Simulation summary

Si(110) covered by a monolayer of hydrogen (one atom bound to each uppermost Si), reaction PCl3 → PCl2* + Cl* (opening one of the surface's Si-Si bonds), 1.25 nm² surface unit cell
functional: HSE06-D3(BJ)//r²SCAN+rVV10
remark: r2SCAN+rVV10 missed its lab check on barriers
activation barrier (from the adsorbed state): 2.44 eV
transition-state energy (relative to the separated reactants): 2.03 eV

silanol-terminated SiO₂(101) in the α-cristobalite structure, αOH = 4.9 OH/nm² (single silanols only), reaction O-Sn(NMe2)3* → O-Sn(NMe2)(NMeCH2)* + HNMe2 (hydrogen transfer between ligands; following O-H* + Sn(NMe2)4 → O-Sn(NMe2)3* + HNMe2; the grafted Sn is bonded to one O of the surface), surface cell area 1.63 nm²
functional: rev-vdW-DF2//r²SCAN+rVV10
remark: not checked against measurements; a lower path may exist
activation barrier: 1.89 eV

amorphous Si3N4 with 4.3 NH2 and 4.3 NH per nm², reaction [C2H3O2]* + Mo(PhEt)2 → [C2H3O2]Mo(PhEt)* + PhEt (Mo(PhEt)2 = bis(ethylbenzene)molybdenum) at a full inhibitor layer of acetic acid (bound by AcOH + NH2* → C2H3O2* + NH3; 4.3 per nm²), 1.16 nm² cell
functional: r²SCAN+rVV10
remark: not checked against measurements; crowded by its periodic images; from a constrained structure, not a true saddle; its edge-sharing tetrahedra may be unusually reactive; one patch of a glass that a learned potential made; the slab has a lower form; the top may be a constrained point on the way into the layer
activation barrier (from the adsorbed state): 2.47 eV

hydrogenated amorphous silicon carbide (SiC:H) with 42% H (modelled as Si40C44H60), reaction Si-H + NH3 → Si-NH2 + H2 of one molecule with one Si-H bond, at the bond with the lowest transition state found
functional: rev-vdW-DF2 on r²SCAN+rVV10 geometries
remark: barely checked against measurements; the glass is a bond-switching model; probably about 0.2 eV too low, to judge by coupled cluster on molecules
activation barrier (from the molecule's lowest state beside the bond): 1.38 eV

Nb(110) with 3.3 F per nm² on its terrace, etch step *NbO + *F → NbOF(g) (the Nb is an adatom, and takes F from the terrace), 1.23 nm² cell
functional: RPBE//r²SCAN+rVV10
remark: not checked against measurements; its electronic state is in doubt
activation barrier: 0.50 eV

otherwise Cl-covered Ge(001)-2×1, reaction Si2H6(g) → Si2H5* + H* (dissociative adsorption) at the two atoms of one dimer (bare Ge and bare Ge), 2.56 nm² cell
functional: HSE06-D3(BJ)//r²SCAN+rVV10 with a ωB97M-V cluster correction
remark: r2SCAN+rVV10 missed its lab check on barriers
activation barrier (from the adsorbed state): 0.97 eV
transition-state energy (relative to the separated reactants): -0.06 eV
reverse barrier: 1.82 eV
overall barrier (largest rise from any state to a later one): 0.97 eV

hydrogenated amorphous silicon, with 10% H (modelled as H12Si108), reaction Si-Si + H2O → Si-OH + H-Si of one molecule with one Si-Si bond, at one 2.45 Å bond picked for a low transition state, with the attacked Si bonded to 1 H and 3 Si, and the leaving Si to 4 Si at angles of 109°, 119° and 122° to the bond
functional: r²SCAN+rVV10
remark: barely checked against measurements; a learned potential made the glass; probably about 0.2 eV too low, to judge by coupled cluster on molecules
activation barrier (from the molecule's lowest state beside the bond): 1.11 eV

Mo(110) with a 0.5 ML p(2×1) O overlayer in threefold hollow sites, reaction MeOH → OMe* + H* (dissociative adsorption), surface cell area 1.12 nm²
functional: rev-vdW-DF2//r²SCAN+rVV10
remark: r2SCAN+rVV10 missed its lab check on barriers
activation barrier (from the adsorbed state): 0.31 eV
transition-state energy (relative to the separated reactants): -0.55 eV
reverse barrier: 0.27 eV